First-principles data

With DFT (r2SCAN), we obtain for rhombohedral barium indium oxide Ba$_{3}$In$_{4}$O$_{9}$ (R32, No. 155) (remark: signs depend on the cell's orientation) a second harmonic generation (SHG) coefficient d$_{11}$ of -0.42 pm/V. Calculations on triclinic lithium lead oxide Li$_{6}$Pb$_{2}$O$_{7}$ (P$\bar{1}$, No. 2) with DFT (r2SCAN) yield a maximum phonon frequency of 705 cm^-1, a highest zone-centre LO frequency of 704 cm^-1, a ⟨ω$_{ph}$⟩ of 344 cm^-1, a Debye temperature Θ$_{D}$ based on the mean phonon frequency ⟨ω⟩ of 661 K, a max. phononic bandgap width of 0 cm^-1 and a phonon zero-point energy E$_{ZP}$ of 64.1 meV atom⁻¹. With DFT (r2SCAN), we obtain for monoclinic magnesium platinum oxide Mg$_{2}$Pt$_{3}$O$_{8}$ (C2/m, No. 12) (T/K = 600) a frequency ω at which the normalized cumulative κ$_{L}$ reaches 50% of 65 cm^-1 and a frequency ω at which the normalized cumulative κ$_{L}$ reaches 90% of 163 cm^-1. Calculations on tetragonal gallium tin telluride Ga$_{2}$SnTe (I$\bar{4}$2d, No. 122) (T/K = 600) with r2SCAN+rVV10 yield a lattice thermal conductivity along the a axis within a single 100 nm grain of 2.4 W/mK, a lattice thermal conductivity along the b axis within a single 100 nm grain of 2.4 W/mK and a c-axis κ$_{ph}$ within one 100 nm crystallite of 2.0 W/mK. Calculations on Sr4Cr3O9 (P1) with r2SCAN+U yield a maximum phonon frequency of 687 cm^-1, a ⟨ω$_{ph}$⟩ of 325 cm^-1, a Debye temperature Θ$_{D}$ based on the mean phonon frequency ⟨ω⟩ of 623 K, a max. phononic bandgap width of 0 cm^-1, a phonon zero-point energy E$_{ZP}$ of 60.4 meV atom⁻¹ and a specific heat capacity at constant volume c$_{V}$ (T = 298 K) of 0.488 kJ/(kg K). With DFT (r2SCAN), we obtain for trigonal gallium aluminum nitride GaAlN$_{2}$ (P3m1, No. 156) a first moment of the normalized gallium partial phonon density of states of 247 cm^-1, a first moment of the normalized aluminum partial phonon density of states of 429 cm^-1 and a first moment of the normalized nitrogen partial phonon density of states of 612 cm^-1. With DFT (r2SCAN), we obtain for monoclinic barium cobalt nitride BaCoN$_{3}$ (C2/m, No. 12) a V/N of 19 Å3/atom. Calculations on post-perovskite calcium ruthenium trioxide (T/K = 600) with DFT (r2SCAN) yield a cubic anharmonicity of the forces at classical thermal amplitudes as a percentage of the harmonic term of 21, a four-phonon percentage of the total scattering rate of heat-carrying phonons of 10 and a percentage contribution of tunneling to thermal conductivity of 6. Calculations on Nb$_{4}$AlC$_{3}$ MAX phase (T/K = 600) with DFT (r2SCAN) (remark: metallic, and in good metals electrons carry most of the heat; by r2SCAN, their part is 17 W/(m K) at 300 K; the lattice part leaves out scattering by electrons, so may be too high) yield a κ$_{lat}$ (a axis) of 27 W/mK, a κ$_{ph}$ ∥ b of 27 W/mK and a LTC along the c-axis of 8.1 W/mK. Calculations on Ba2GaSnP (No. 11) (T/K = 300) with r2SCAN+rVV10 yield a κ$_{lat}$ (a axis) of 1.4 W/mK, a κ$_{ph}$ ∥ b of 4.0 W/mK and a LTC along the c-axis of 1.5 W/mK. With DFT (r2SCAN), we obtain for monoclinic yttrium dititanate (Y$_{2}$Ti$_{2}$O$_{7}$) (P2$_{1}$, No. 4) a P$_{sp}$ of 22.3 μC cm⁻², a ferroelectric switching barrier (upper bound) of 37.1 meV atom⁻¹, an upper limit on the depth of the polar energy well of 28.3 meV atom⁻¹, an intrinsic coercive field E$_{c}$ (upper bound) of 76.1 MV/cm and an excess energy of the non-polar reference phase over the polar crystal of 28.3 meV atom⁻¹. With r2SCAN+U, we obtain for orthorhombic nickel(II) chromite (NiCr$_{2}$O$_{4}$) (Ima2, No. 46) (T/K = 300) a median free path of the heat carriers of 42 nm, a thermal-conductivity-weighted median phonon group velocity of 3.7 km s⁻¹ and a median phonon lifetime (heat-carrying modes) of 10 ps. With DFT (r2SCAN), we obtain for rhombohedral magnesium platinum oxide MgPtO$_{3}$ (R3c, No. 161) a refractive index for light polarized perpendicular to the c axis of 2.808 and a refractive index for light polarized along the c axis of 2.942. Calculations on hexagonal zirconium ruthenium antimonide Zr$_{6}$RuSb$_{2}$ (P$\bar{6}$2m, No. 189) with PBEsol+SOC yield an unscreened plasma energy ħω_pl of 3.0 eV, an rms Fermi velocity √⟨v_F²⟩ of 0.25 ×10⁶ m/s, a logarithmic average phonon frequency ω$_{log}$ of 13 meV, an α²F(ω)/ω-weighted RMS phonon energy of 15 meV, a λ⟨(ħω)²⟩ of 190 meV² and a phonon energy at which the cumulative electron-phonon coupling λ(ω) reaches half its total of 13 meV. With DFT (r2SCAN), we obtain for rhombohedral Ca$_{3}$Sc$_{2}$(SeO$_{3}$)$_{6}$ (R$\bar{3}$c, No. 167) (T/K = 300) a frequency ω at which the normalized cumulative κ$_{L}$ reaches 50% of 46 cm^-1 and a frequency ω at which the normalized cumulative κ$_{L}$ reaches 90% of 107 cm^-1. With r2SCAN and r2SCAN+rVV10, we obtain for monoclinic BaAg$_{2}$SnSe$_{2}$S$_{2}$ (C2, No. 5) a highest linear electro-optical (Pockels) coefficient of 5.18 pm/V, a maximum electro-optic figure of merit n³r of 87.6 pm/V and a maximum n³r/ε with ε along the applied field of 7.46 pm/V.